Computed values

compound & space group & system & method & result \\
\hline
FeMnS$_2$ & P$\bar{4}$m2, #115 & 2D form, 2 ML & PBEsol+DMFT & largest lasting moment of a d shell in the paramagnet 2.645 μB; largest instantaneous moment of a d shell 3.135 μB \\
GaTi$_3$C & R$\bar{3}$m, #166 & substitutional Ge on the Ga site (GeGa), 1/7 substitution & r2SCAN & substitution energy 0.15 eV \\